Computed values

PBE predicts that monoclinic InGaPSb [Pm] (remark: doubtful: it includes the strain energy of another functional's geometry) has an energy relative to the composition-weighted average of In2PSb and Ga2PSb in their R3m forms of 16.00 meV atom⁻¹.